Computed values

*CH₃F → *CH₃ + *F on CoSi₂(111) (Si-terminated) was studied in RPBE//rev-vdW-DF2 (remark: not checked against measurements), where its ΔrE for separately adsorbed species equals -1.65 eV.
the dissociation of adsorbed CH₂C(C)C(C)CH₂O into adsorbed CH₂C(C)C(C)CHO and H on Ru(0001) was studied in r2SCAN+rVV10//rev-vdW-DF2 (remark: not checked against measurements), where its ΔrE for separately adsorbed species equals -0.37 eV.
the splitting of adsorbed H₂ into 2 adsorbed hydrogen atoms on the molybdenum (110) surface carrying 2.3 C₆H₆ species per square nanometer (lateral cell area: 1.75 nm²) was studied in r2SCAN+rVV10//rev-vdW-DF2 (remark: not checked against measurements), where its ΔrE for separately adsorbed species equals -1.02 eV.
Within r2SCAN+rVV10, the reaction MeSO3H → O3SMe* + H* (by O-H scission, opening one of the surface's Si-O bonds; MeSO3H = methanesulfonic acid) on methylated amorphous SiO2 (a model of SiOCH), with 2.8 Si-CH3 and 1.4 OH per nm² (1.45 nm² cell) (remark: not checked against measurements; one patch of a glass that a learned potential made; the slab may have a lower form) is found to have a reaction energy from the separated reactants to the adsorbed products of 0.35 eV.
Within HSE06-D3(BJ)//r2SCAN+rVV10, the reaction O-H* + B2H6 → O-B2H5* + H2 on amorphous Al2O3 with 7.2 OH per nm² (1.11 nm² cell) (remark: not checked against measurements; one patch of a glass that a learned potential made; other bonds change too; the slab has a lower form) is found to have a reaction energy from the separated reactants to the adsorbed products of -0.71 eV, an overall energy change of reaction from isolated reactants to isolated products of -0.59 eV and a desorption energy E_des of the gas-phase product of 0.12 eV.
The etch step *Al + *NH2 + HCl(g) → *Al-Cl + NH3(g) (HCl turning NH2 into NH3) on AlN(0001) with 0.75 ML NH₂ and 0.25 ML NH₃ on the top-layer Al sites (1.00 nm² slab model) was studied in r2SCAN+rVV10 (remark: not checked against measurements; other bonds change too; the polar slab has an unscreened field), where its relative energy of the separated products (separated reactants = 0) equals 1.12 eV.
Within RPBE//r2SCAN+rVV10, the etch step *Zr + *OH + HCl(g) → *Zr-Cl + H2O(g) (HCl turning OH into H2O; once the site has reacted with 1 HCl) on uncovered monoclinic ZrO₂ (1̄11) (A = 1.33 nm² per surface cell) (remark: not checked against measurements; other bonds change too) is found to have a ΔEr from isolated reactants to desorbed products of -0.10 eV, a ΔE (separated reactants → separated products, best site) of -0.15 eV and a desorption energy of the product molecule of 0.19 eV.
The reaction [C5H7O2]* + Hf(OtBu)4 → OtBu* + [C5H7O2]Hf(OtBu)3* (Hf(OtBu)4 = tetrakis(tert-butoxo)hafnium) at a full inhibitor layer of acetylacetone (enol) (bound by Hacac → C5H7O2* + ½ H2; 2.7 per nm²) on bare (111) face of copper (slab cell with a surface area of 1.48 nm²) was studied in r2SCAN+rVV10 (remark: not checked against measurements; a product has no bond to the surface, and might desorb), where its reaction energy from the separated reactants to the adsorbed products equals -1.67 eV.
Within RPBE//rev-vdW-DF2, the dissociation of adsorbed CF₂ into adsorbed CF and F on Co(0001) (remark: not checked against measurements) is found to have a ΔrE for separately adsorbed species of -1.12 eV.
the reaction Ti(CH3)CpCl2* → TiCpCl2* + CH3* on Al-terminated Al3Ti(110) was studied in RPBE//rev-vdW-DF2 (remark: this method puts whole depositions too far uphill), where its ΔrE for separately adsorbed species equals -1.03 eV.
Within r2SCAN+rVV10, the reaction [CH3S]* + MoCl5 → Cl* + [CH3S]MoCl4* at a full inhibitor layer of methanethiol (bound by MeSH → CH3S* + ½ H2; 8.1 per nm²) on bare (110) face of tungsten (slab cell with a surface area of 1.48 nm²) (remark: not checked against measurements; a product has no bond to the surface, and might desorb) is found to have a reaction energy from the separated reactants to the adsorbed products of -2.23 eV and an overall energy change of reaction from isolated reactants to isolated products of -0.08 eV.
Within r2SCAN+rVV10, the reaction Mo(NtBu)2(NMe2)2 → Mo(NtBu)2(NMe2)* + NMe2* (Mo(NtBu)2(NMe2)2 = bis(tert-butylimido)bis(dimethylamido)molybdenum) at a full inhibitor layer of aniline (bound by aniline → C6H6N* + ½ H2; 4.5 per nm²), less one molecule per cell, on bare TiN(100) (1.78 nm² cell) (remark: not checked against measurements; other bonds change too; the inhibitors move aside, over an unknown barrier) is found to have a reaction energy from the separated reactants to the adsorbed products of 0.49 eV.